Calculated properties

CdCr2SeS3 [Imm2] / r²SCAN / hole effective mass along a: 2.7 mₑ / effective mass of holes in the b direction: 3.1 mₑ / effective hole mass along the crystallographic c axis: 4.5 mₑ
Y2MgHfO6 [R3, #146] / r²SCAN / ab-plane hole mass: 8.4 mₑ / effective hole mass along the crystallographic c axis: 4.9 mₑ
Ga2TeSeS [Cc, #9] / r2SCAN+rVV10 / mh* at 4° from [10−1]: 0.43 mₑ / mh* at 23° from [101]: 1.6 mₑ / effective mass of holes in the b direction: 3.1 mₑ
Ca2MnNb2O8 [C2/c, #15] / r2SCAN+U / mh* (⊥ ab plane): 4.0 mₑ
Li2PaMoO6 [P-1, #2] / r²SCAN / effective mass of holes at 7° to the b-axis: 1.8 mₑ / effective mass of holes at 11° to the ab-plane normal: 3.0 mₑ / hole mass 9° off the bc-plane normal: 11 mₑ
LaCuS2 [P21/c, #14] / r²SCAN / effective mass of holes at 30° to the ab-plane normal: 0.31 mₑ / effective hole mass along a direction 30° from the a axis: 1.1 mₑ / effective mass of holes in the b direction: 2.1 mₑ
KSnP [P63mc, #186] / r2SCAN+rVV10 / ab-plane hole mass: 2.5 mₑ / effective hole mass along the crystallographic c axis: 0.19 mₑ
CaSn2F6 [C2/c] / r²SCAN / effective mass of holes in the b direction: 0.79 mₑ / mh* at 4° from [10−1]: 2.0 mₑ / mh* at 28° from [101]: 4.9 mₑ
FeGeOSe [P212121] / r²SCAN / effective hole mass along the crystallographic c axis: 2.1 mₑ / hole effective mass along a: 3.6 mₑ / effective mass of holes in the b direction: 4.8 mₑ
C20H26Cl4F2N8P4 [P-1, #2] / r2SCAN+rVV10 / mh* at 5° from [1−10]: 4.9 mₑ / mh* (11° from c): 22 mₑ / mh* at 15° from [110]: 36 mₑ
C7H4CuNS2 [I-4, #82] / r2SCAN+rVV10 / effective hole mass along the crystallographic c axis: 41 mₑ
Cs2MgBe2Se4 [C2/m, #12] / r2SCAN+rVV10 / effective mass of holes in the b direction: 0.33 mₑ / mh* (8° from c): 6.0 mₑ / hole mass 8° off the bc-plane normal: 23 mₑ
NaScPuBr6 [P-31c, #163] / r2SCAN+rVV10 / ab-plane hole mass: 10 mₑ
LiTlZrSe3 [P21/m, #11] / r2SCAN+rVV10 / effective hole mass mh along the reciprocal axis a*: 0.52 mₑ / effective mass of holes in the b direction: 0.65 mₑ / effective hole mass along the crystallographic c axis: 1.2 mₑ
KLiTiF6 [P312] / r²SCAN / ab-plane hole mass: 41 mₑ / effective hole mass along the crystallographic c axis: 32 mₑ
ErSCl [Pmmn] / r2SCAN+rVV10 / effective mass of holes in the b direction: 0.27 mₑ / hole effective mass along a: 1.1 mₑ
C20H19F [P-1] / r2SCAN+rVV10 / mh* at 18° from [101]: 4.5 mₑ / effective mass of holes at 18° to the b-axis: 18 mₑ / mh* at 23° from [1−1−1]: 37 mₑ
C6H16Br4N2Pb [P21/c, #14] / r2SCAN+rVV10 / effective hole mass along the crystallographic c axis: 0.42 mₑ / effective mass of holes in the b direction: 0.44 mₑ
CsAs2Se4 [P-1, #2] / r2SCAN+rVV10 / effective mass of holes at 4° to the b-axis: 0.85 mₑ / effective hole mass along a direction 28° from the a axis: 1.4 mₑ / mh* at 10° from [101]: 2.5 mₑ
BaGa2SiO6 [C2/c, #15] / r²SCAN / effective hole mass along a direction 8° from the a axis: 1.8 mₑ / effective mass of holes at 8° to the ab-plane normal: 5.0 mₑ / effective mass of holes in the b direction: 7.2 mₑ
CsNa2SbBr6 [R3] / r2SCAN+rVV10 / ab-plane hole mass: 9.0 mₑ / effective hole mass along the crystallographic c axis: 13 mₑ
Lu2SnAt2 [R-3m, #166] / r2SCAN+rVV10 / ab-plane hole mass: 0.42 mₑ / effective hole mass along the crystallographic c axis: 5.9 mₑ
C14H18N6 [P-1] / r2SCAN+rVV10 / effective hole mass along a direction 4° from the a axis: 1.2 mₑ / mh* at 6° from [01−1]: 11 mₑ
TlIn2Br3 [P21/m, #11] / r2SCAN+rVV10 / effective mass of holes in the b direction: 0.40 mₑ / mh* (5° from c): 1.1 mₑ / hole mass 5° off the bc-plane normal: 6.8 mₑ
Na6AuF12 [P-1, #2] / r²SCAN / mh* at 8° from [10−1]: 38 mₑ
rhombohedral cobalt hexafluorozirconate / r2SCAN+U / effective hole mass along the crystallographic c axis: 33 mₑ
Rb2SiBrCl5 [I4mm, #107] / r2SCAN+rVV10 / ab-plane hole mass: 2.5 mₑ / effective hole mass along the crystallographic c axis: 1.0 mₑ
palladium(II) sulfate [Cc, #9] / r2SCAN+rVV10 / hole effective mass along a: 8.7 mₑ / effective mass of holes in the b direction: 8.8 mₑ
SrAg5F8 [I-4m2, #119] / r²SCAN / ab-plane hole mass: 4.2 mₑ
BiMo2O7(O3) [P21/m, #11] / r2SCAN+rVV10 / mh* at 3° from [101]: 11 mₑ / mh* at 2° from [10−1]: 35 mₑ
Mn2TiSnO6 [R3] / r2SCAN+U / ab-plane hole mass: 4.0 mₑ / effective hole mass along the crystallographic c axis: 4.1 mₑ
Mg3PtH6 [Cmc21] / r²SCAN / hole effective mass along a: 0.37 mₑ / effective mass of holes in the b direction: 1.2 mₑ / effective hole mass along the crystallographic c axis: 2.4 mₑ